Q: What does transition-state theory on ωB97M-V//r2SCAN+rVV10 give for H2 adsorbed on methylated amorphous SiO2 (a model of SiOCH), with 2.8 Si-CH3 and 1.4 OH per nm², carrying the product of O-H* + Ru(EtCp)2 → O-Ru(EtCp)* + EtCpH (1.45 nm² slab cell, gas phase at 10 Pa) (remark: not checked against measurements; one patch of a glass that a learned potential made; the precursor's own reaction is doubtful; the slab may have a lower form)?
A: The log10 θ_eq of the intact molecule at 250 °C, neglecting reactions is -6.3.

Task: estimate the transition-state theory on HSE06-D3(BJ)//r2SCAN+rVV10 result for tetrakis(dimethylamido)zirconium adsorbed on amorphous HfO₂ surface with an OH density of 6.7 nm⁻² (1.19 nm² slab cell, gas phase at 10 Pa) (remark: not checked against measurements; one patch of a glass that a learned potential made).
Answer: log10 θ_eq of the intact molecule at 250 °C, neglecting reactions -5.3

Task: estimate the transition-state theory on r2SCAN+rVV10 result for tetrakis(dimethylamido)hafnium adsorbed on a full inhibitor layer of CF3COOH (bound by CF3COOH + NH2* → C2O2F3* + NH3; 3.4 per nm²), less one molecule per cell, on non-crystalline Si₃N₄ with 4.3 surface NH₂ and 4.3 surface NH per square nanometer (1.16 nm² slab cell, gas phase at 10 Pa) (remark: not checked against measurements; one patch of a glass that a learned potential made; the slab has a lower form; with estimated vibrations).
Answer: log10 θ_eq of the intact molecule at 250 °C, neglecting reactions -8.4

Q: What does transition-state theory on optB88-vdW//r2SCAN+rVV10 give for MoOCl4 adsorbed on a full inhibitor layer of trimethoxy(propyl)silane (bound by Si(nPr)(OMe)3 → SiC5H13O2* + CH2O* + ½ H2; 2.0 per nm²) on bare tungsten(110) (1.48 nm² slab cell, gas phase at 10 Pa) (remark: not checked against measurements; each molecule is taken to wait as the bound ion; the adsorbed precursor is ionized, so this holds only at about one per cell; with estimated vibrations)?
A: The log10 θ_eq of the intact molecule at 400 °C, neglecting reactions is 0.0.

Q: What does transition-state theory on optB88-vdW//r2SCAN+rVV10 give for tetrakis(ethylmethylamido)hafnium adsorbed on a full inhibitor layer of acetic acid (bound by AcOH → C2H3O2* + ½ H2; 7.6 per nm²), less one molecule per cell, on bare ruthenium(0001) (1.57 nm² slab cell, gas phase at 10 Pa) (remark: not checked against measurements; with estimated vibrations)?
A: The log10 θ_eq of the intact molecule at 250 °C, neglecting reactions is -8.4.

Q: What does transition-state theory on r2SCAN+rVV10 give for tricarbonyl(trimethylenemethane)ruthenium adsorbed on a full inhibitor layer of ethanol (bound by EtOH → C2H5O* + ½ H2; 5.4 per nm²) on bare cobalt(0001) (1.47 nm² slab cell, gas phase at 10 Pa) (remark: not checked against measurements; with estimated vibrations)?
A: The log10 θ_eq of the intact molecule at 250 °C, neglecting reactions is -10.7.

Task: estimate the transition-state theory on r2SCAN+rVV10 result for bis(ethylcyclopentadienyl)ruthenium adsorbed on a full inhibitor layer of iodoethane (bound by EtI → C2H5* + I*; 2.7 per nm²), less one molecule per cell, on bare copper(111) (1.48 nm² slab cell, gas phase at 10 Pa) (remark: not checked against measurements; with estimated vibrations).
Answer: log10 θ_eq of the intact molecule at 250 °C, neglecting reactions -4.4

Task: estimate the transition-state theory on ωB97M-V//r2SCAN+rVV10 result for (dimethylamino)dimethyl(octyl)silane adsorbed on amorphous Al2O3 with 7.2 OH per nm² (2.22 nm² cell, gas at 10 Pa) (remark: not checked against measurements; crowded by its periodic images; one patch of a glass that a learned potential made; the slab has a lower form).
Answer: log10 θ_eq of the intact molecule at 250 °C, neglecting reactions -1.1

Task: estimate the transition-state theory on r2SCAN+rVV10 result for tetrakis(dimethylamido)hafnium adsorbed on bare Mo(110) (1.12 nm² cell, gas at 10 Pa).
Answer: log10 θ_eq of the intact molecule at 250 °C, neglecting reactions 0.0

Task: estimate the transition-state theory on rev-vdW-DF2//r2SCAN+rVV10 result for MoO2Cl2 adsorbed on a full inhibitor layer of trimethoxy(propyl)silane (bound by Si(nPr)(OMe)3 + H* → SiC5H13O2* + CH4O; 1.6 per nm²) on amorphous Ta₂O₅ surface with an OH density of 4.7 nm⁻² (1.27 nm² slab cell, gas phase at 10 Pa) (remark: not checked against measurements; one patch of a glass that a learned potential made; the slab has a lower form; with estimated vibrations).
Answer: log10 θ_eq of the intact molecule at 400 °C, neglecting reactions -8.0

Q: What does transition-state theory on optB88-vdW//r2SCAN+rVV10 give for RuO4 adsorbed on a full inhibitor layer of HCOOH (bound by HCOOH → CHO2* + ½ H2; 5.6 per nm²), less one molecule per cell, on TiN(100) (clean surface) (1.78 nm² slab cell, gas phase at 10 Pa) (remark: not checked against measurements; with estimated vibrations)?
A: The log10 θ_eq of the intact molecule at 250 °C, neglecting reactions is 0.0.

Task: estimate the transition-state theory on r2SCAN+rVV10 result for dicarbonyl(methylcyclopentadienyl)(nitrosyl)molybdenum adsorbed on amorphous TiO2 with 4.1 OH per nm² (1.46 nm² cell, gas at 10 Pa) (remark: not checked against measurements; one patch of a glass that a learned potential made).
Answer: log10 θ_eq of the intact molecule at 250 °C, neglecting reactions -5.4